Computed values

compound  space group  case  functional  result
monoclinic ordered BeGeAs0.5P1.5  C2, monoclinic  -  r2SCAN  volume 18.1 Å³/atom
orthorhombic WScO4  Cmmm, orthorhombic  -  r2SCAN+U  density 6.93 g/cm³; energy above competing phases -14 meV/atom
CdAlSbTe  R3m  -  r2SCAN+rVV10  flatness of the equilibrium shape 1; mean surface energy of the equilibrium shape 0.54 J/m²
Nb5GaSb2  I4/mcm  (110) surface  r2SCAN  work function 4.29 eV